Simulation summary

[HSE06] CsNbMoTe4 [Pbcm]: calculated least direct gap = 1.23 eV, density = 6.06 g/cm³, energy above competing phases = 1 meV/atom